| formula | symmetry | system | theory | remark | result |
|---|---|---|---|---|---|
| monoclinic HfO2 | P21/c | W on Hf's site next to interstitial H, net spin 0 μB at charge +3 and 1 μB at charge +2 | DD-r2SCAN | the pair isn't bound at some charges | total mass-weighted distortion ΔQ (+3/+2) 1.60 amu^½ Å; max. atomic displacement, +3/+2 0.13 angstrom |
| α-quartz silica | No. 154 | substitutional Tc impurity at the Si site (Tc_Si), spin-polarized, total moment 1 μB at charge state +2 and 2 μB at charge state +1 | HISS | - | total mass-weighted distortion ΔQ (+2/+1) 2.21 amu^½ Å; max. atomic displacement, +2/+1 0.25 angstrom |
| wurtzite AlN | P63mc | Ge on Al's site next to a vacancy of N, net spin 0 μB at charge 0 and 1 μB at charge -1, in a metastable form at charge 0 | DFT-HSE06 | one charge is never the lowest (negative U) | total mass-weighted distortion ΔQ (0/-1) 1.52 amu^½ Å; max. atomic displacement, 0/-1 0.15 angstrom |